Relaxed structures from a DFT study of the gas-phase oxidative addition IrCl(CO)3 + CH4 → IrH(CH3)Cl(CO)3

They can include metastable forms and fragments. Learned potentials proposed many of the starting structures.

A free molecule (4 C, 1 Cl, 4 H, 1 Ir and 3 O atoms, singlet), relaxed in ωB97X-D3(BJ):
13
pbc="F F F"
Ir -0.134 0.112 0.418
C 0.735 -0.294 -1.493
H 1.64 -0.913 -1.415
H -0.013 -0.828 -2.095
H 1.03 0.626 -2.018
C -0.742 1.755 -0.422
O -1.072 2.69 -0.963
C 0.66 -1.584 0.93
O 1.141 -2.578 1.171
C -0.928 0.495 2.189
O -1.385 0.712 3.201
Cl -2.174 -1.025 -0.273
H 1.243 0.832 0.772
